DFT results

* WTe$_{3}$ in P2$_{1}$/c, No. 14: r²SCAN+rVV10 modulus of elasticity in shear 20.6 GPa, Young's modulus 52.6 GPa, Poisson's ratio 0.28, crystal density 8.46 g/cc, incompressibility K 31.2 GPa, Ranganathan–Ostoja-Starzewski anisotropy index 3.7
* BaAg2TiSe3S in P1: r²SCAN+rVV10 modulus of elasticity in shear 14.8 GPa, Young's modulus 39.5 GPa, Poisson's ratio 0.34, crystal density 5.35 g/cc, incompressibility K 39.5 GPa, Ranganathan–Ostoja-Starzewski anisotropy index 0.59